Q: What does harmonic transition-state theory on optB88-vdW//rev-vdW-DF2 give for the reaction Ru(Me-amd)(CO)* → Ru(Me-amd)* + CO* on Ru(10-11) (Me-amd: N,N'-dimethylacetamidinate) (remark: the same calculation in rev-vdW-DF2 missed its lab check on barriers; close to its periodic image, so may depend on the cell's size)?
A: The log10 of the rate constant of the forward reaction in s⁻¹ at 200 °C is 9.1, the log10 of the rate constant of the forward reaction in s⁻¹ at 300 °C is 9.8 and the log10 of the rate constant of the forward reaction in s⁻¹ at 400 °C is 10.4.